DFT results

According to DFT-LDA, the (110) surface of half-Heusler TiPtGe [F-43m] (10.4 Å film) has a surface energy of 2.29 J/m². According to DFT (PBEsol), the (010) face of sodium bismuth sulfide (NaBiS₂) [#43] (5.8 Å thick) has a mean distance to the nearest neighbour of 2.606 Å, a distance between the film's outermost nuclei of 3.279 Å and a shortest distance between two atoms of 2.514 Å. According to SevenNet-0 (machine-learned potential), Hf₂TiVO₈ [#8] has a bulk modulus of 153 GPa. At the DFT (PBEsol) level, monteponite (cadmium oxide) (remark: doubtful: it includes the strain energy of another functional's geometry) shows an energy of formation of -1.07 eV per atom. When it is measured, the formation enthalpy is -254.6 kJ/mol (cubic, 293 K).